Calculated properties

1. Al$_{4}$AsSbBi$_{2}$ (space group P2/m), at 1.5 GPa: HSE06 lowest optical phonon at the zone centre (negative if imaginary) -27.30 cm⁻¹
2. Au2AgSb2Sn (space group P-4m2): LDA density of states within about 0.2 eV of the Fermi level 0.300 states/eV per atom
3. monoclinic Mg₃SOSe (space group Cc): r2SCAN formation energy -1.87 eV per atom
4. ZrTi$_{3}$Ag$_{4}$In$_{4}$ (space group P$\bar{4}$3m): r2SCAN volume 21.3 Å³ per atom
5. Ta$_{5}$VCN$_{5}$ (space group P3m1): r2SCAN resistivity from phonons at 300 K (in the basal plane) 17.87 μΩ cm, resistivity from phonons at 300 K (along c) 242.4 μΩ cm, electron-phonon coupling constant λ 0.240, electrons' mean free path at 300 K 11.52 nm
6. In$_{3}$Ga$_{4}$P$_{6}$As (space group R3m), -1.5% biaxial strain parallel to (0001): GFN1-xTB (tight binding) volume 23.4 Å³ per atom
7. Cd3Nd (space group Fm-3m): r2SCAN (remark: not the ground state) volume 24.4 Å³ per atom
8. ScGaN$_{2}$ (space group R$\bar{3}$m), ε_[0001] = -2%, uniaxial: r2SCAN energy relative to the unstrained cell 5.540 meV/atom, uniaxial stress, positive in tension -8.473 GPa
9. Cd$_{2}$Hg$_{4}$SeS$_{5}$ (space group Cm): AM05 energy of mixing from CdHg2S3 and CdHg2Se3 in the Cmc21 structure 3.434 meV/atom
10. Lu$_{3}$Se$_{2}$SF$_{3}$ (space group R32): r2SCAN hole mass (harmonic mean over directions) 0.529 m_e
11. Sr2LaNbO6 (space group C2/m): PBEsol (remark: doubtful) electron effective mass 0.87 electron masses
12. In2AgSn2 (space group P-3m1): PET-OMAD-S (machine-learned potential) volume 25.9 Å³ per atom
13. RbTlCuAuI$_{4}$ (space group C2), ε_[100] = -1%, uniaxial: HSE06 volume 42.5 Å³ per atom
14. V$_{4}$Fe$_{5}$CoAl$_{2}$ (space group I4/mmm): AM05 density of states within about 0.4 eV of the Fermi level 0.919 states/eV per atom, spin polarisation near the Fermi level 23.54 %, largest spin moment on one atom 1.257 μB
15. Na2MgSiS4 (space group I-42m): PBEsol mean electronic relative permittivity 4.781, long-wavelength refractive index (mean over directions) 2.187, birefringence (extraordinary less ordinary index) 0.108
16. Nb$_{2}$Ta$_{2}$CN$_{3}$ (space group P3m1), with the lattice vectors of Nb$_{2}$Mo$_{2}$CN$_{3}$: optB88-vdW density of states within about 0.2 eV of the Fermi level 0.497 states/eV per atom
17. MoCu$_{6}$Al (space group P4/mmm): PBEsol (remark: without LO-TO splitting) highest zone-center phonon 341 cm⁻¹
18. Ca$_{2}$Pb$_{3}$O$_{8}$ (space group C2/m), at 10 GPa: r2SCAN volume 14.0 Å³ per atom
19. CaMgSe2 (space group Cmcm): PBEsol formation energy -1.57 eV per atom
20. Li$_{2}$AgAuTiS$_{4}$ (space group I222): PET-OMAD-S+D3(BJ) (machine-learned potential) highest zone-centre vibration of the computed cell 454.0 cm⁻¹
21. Sr$_{2}$AuP (space group R$\bar{3}$m): PET-OMat-S (machine-learned potential) bulk modulus 30 GPa
22. RhNi$_{3}$ (space group I4/mmm), with the lattice vectors of CoNi$_{3}$: r2SCAN magnetic moment 0.76 μB per atom
23. MgZnTe2 (space group P-4m2), +2.4% uniaxial strain along [001], other dimensions held: PBEsol+D3(BJ) energy relative to the unstrained cell 3.268 meV/atom, uniaxial stress, positive in tension 1.505 GPa
24. MnCdSe$_{2}$ (space group R$\bar{3}$m): PBEsol formation energy -0.27 eV per atom